Simulation summary

Rb3AlSe3 (C2/m, no. 12); r2SCAN+rVV10; electron effective mass at 7° from [101] 0.29 m_e; effective electron mass in the b direction 0.32 m_e; [10−1]-direction electron mass 0.32 m_e
Rh2AgB (P-3m1, no. 164); r2SCAN meta-GGA; unscreened free-electron (Drude) plasma energy 5.84 eV; minimum unscreened plasma energy over polarizations 5.71 eV; energy of the lowest-lying plasmon 22.67 eV; plasmonic FOM (−Re ε/Im ε) at 633 nm 0.53; αs (opaque sample) 37 %; visible light transmission (VLT) through a 10 nm film 37 %
Au12Zn6In (R-3, no. 148); r2SCAN meta-GGA; DOS at EF with SOC 0.26 per eV per atom
Zr2TiNi3PdAs4 (Pm); r2SCAN meta-GGA; Ni–As nearest-neighbor distance 2.32 Å; Pd–As nearest-neighbor distance 2.48 Å; Zr–As nearest-neighbor distance 2.65 Å; Ti–As nearest-neighbor distance 2.70 Å
La3CrN5 (I4/mcm); r2SCAN shifted to the HSE06 gap; computed offset of the absorption onset above the band gap 0.59 eV; direct absorption onset at α = 10 μm⁻¹ 2.43 eV; direct absorption coefficient at 589 nm 7.3 per μm; ideal solar conversion efficiency of a 0.5 micron thick PV cell without phonon-assisted absorption 22.3 %
ZrCuIn (Cmcm, no. 63); r2SCAN meta-GGA; formation enthalpy -0.3 eV/atom
K2ZnSn (Cmcm, no. 63); r2SCAN meta-GGA; computed energy band gap 0.4 eV
La2GaAs (Cmcm); r2SCAN+rVV10; density of states at the Fermi energy 0.53 per eV per atom